rhombohedral InGeTe₃ [R-3, No. 148] by r2SCAN+rVV10 → 15 component of the elastic stiffness tensor in Voigt notation -1.5 GPa
Sr2Ir3PdAs4 [P-4m2] by r2SCAN → 11 component of the elastic stiffness tensor in Voigt notation 192 GPa, 12 component of the elastic stiffness tensor in Voigt notation 81.9 GPa, 13 component of the elastic stiffness tensor in Voigt notation 101 GPa, 33 component of the elastic stiffness tensor in Voigt notation 200 GPa, 44 component of the elastic stiffness tensor in Voigt notation 48.9 GPa, 66 component of the elastic stiffness tensor in Voigt notation 16.6 GPa
CaFeOSe [Cmc21] by r2SCAN → 11 component of the elastic stiffness tensor in Voigt notation 116 GPa, 12 component of the elastic stiffness tensor in Voigt notation 58.7 GPa, 13 component of the elastic stiffness tensor in Voigt notation 32.6 GPa, 22 component of the elastic stiffness tensor in Voigt notation 83.9 GPa, 23 component of the elastic stiffness tensor in Voigt notation 32.5 GPa, 33 component of the elastic stiffness tensor in Voigt notation 143 GPa
AgSe2O5 [C2/c] by r2SCAN+rVV10 → 11 component of the elastic stiffness tensor in Voigt notation 57.1 GPa, 12 component of the elastic stiffness tensor in Voigt notation 17.7 GPa, 13 component of the elastic stiffness tensor in Voigt notation 9.8 GPa, 22 component of the elastic stiffness tensor in Voigt notation 47.3 GPa, 23 component of the elastic stiffness tensor in Voigt notation 21.5 GPa, 33 component of the elastic stiffness tensor in Voigt notation 42.8 GPa
C11H10N2 [P-1] by r2SCAN+rVV10 → 45 component of the elastic stiffness tensor in Voigt notation -2.0 GPa, 46 component of the elastic stiffness tensor in Voigt notation 1.6 GPa, 56 component of the elastic stiffness tensor in Voigt notation -0.7 GPa
orthorhombic In₂Ba₂O₅ [Pmm2, No. 25] by r2SCAN → 44 component of the elastic stiffness tensor in Voigt notation 42.8 GPa, 55 component of the elastic stiffness tensor in Voigt notation 53.2 GPa, 66 component of the elastic stiffness tensor in Voigt notation 59.1 GPa
Sc3Mg3Pd2 [P-62m] by r2SCAN → 11 component of the elastic stiffness tensor in Voigt notation 111 GPa, 12 component of the elastic stiffness tensor in Voigt notation 61.9 GPa, 13 component of the elastic stiffness tensor in Voigt notation 55.8 GPa, 33 component of the elastic stiffness tensor in Voigt notation 96.8 GPa, 44 component of the elastic stiffness tensor in Voigt notation 21.1 GPa
orthorhombic MnNbP₂ [Pnma, No. 62] by r2SCAN → 11 component of the elastic stiffness tensor in Voigt notation 201 GPa, 12 component of the elastic stiffness tensor in Voigt notation 82.4 GPa, 13 component of the elastic stiffness tensor in Voigt notation 70.4 GPa, 22 component of the elastic stiffness tensor in Voigt notation 304 GPa, 23 component of the elastic stiffness tensor in Voigt notation 93.5 GPa, 33 component of the elastic stiffness tensor in Voigt notation 248 GPa
orthorhombic ZnCoMg [Imma, No. 74] by r2SCAN → 44 component of the elastic stiffness tensor in Voigt notation 65.0 GPa, 55 component of the elastic stiffness tensor in Voigt notation 59.4 GPa, 66 component of the elastic stiffness tensor in Voigt notation 42.2 GPa
orthorhombic MgBa₂Sb₂ [Ibam, No. 72] by r2SCAN+rVV10 → 11 component of the elastic stiffness tensor in Voigt notation 52.2 GPa, 12 component of the elastic stiffness tensor in Voigt notation 27.2 GPa, 13 component of the elastic stiffness tensor in Voigt notation 21.5 GPa, 22 component of the elastic stiffness tensor in Voigt notation 65.6 GPa, 23 component of the elastic stiffness tensor in Voigt notation 14.3 GPa, 33 component of the elastic stiffness tensor in Voigt notation 68.9 GPa
cubic AgRhMgY [F-43m, No. 216] by r2SCAN → 11 component of the elastic stiffness tensor in Voigt notation 116 GPa, 12 component of the elastic stiffness tensor in Voigt notation 79.5 GPa, 44 component of the elastic stiffness tensor in Voigt notation 24.4 GPa
Mg2IrAg [Fm-3m] by r2SCAN → 11 component of the elastic stiffness tensor in Voigt notation 120 GPa, 12 component of the elastic stiffness tensor in Voigt notation 105 GPa, 44 component of the elastic stiffness tensor in Voigt notation 75.7 GPa
monoclinic RbCsSiTe₃ [C2/m, No. 12] by r2SCAN+rVV10 → 46 component of the elastic stiffness tensor in Voigt notation 0.3 GPa
TiAs2O7 [P21/c] by r2SCAN → 46 component of the elastic stiffness tensor in Voigt notation 9.6 GPa
C14H16AuS6 [P-1] by r2SCAN+rVV10 → 45 component of the elastic stiffness tensor in Voigt notation 0.3 GPa, 46 component of the elastic stiffness tensor in Voigt notation -1.4 GPa, 56 component of the elastic stiffness tensor in Voigt notation -0.2 GPa
Ca6TeSe5 [C2/m] by r2SCAN+rVV10 → 46 component of the elastic stiffness tensor in Voigt notation 10.1 GPa